Calculated properties

r2SCAN gives Si-terminated NiSi2(111) (CaF2 structure) after random N deposition to an areal density of 7.3 atoms/nm² and a post-deposition anneal (151 Å² surface cell, as-cut distance 0.78 Å from the topmost layer to the (Ni) layer beneath, average of 2 structures) a mean Ni-N bond length between added atoms and the substrate of 2.07 Å and a mean Si-N bond length between added atoms and the substrate of 1.71 Å.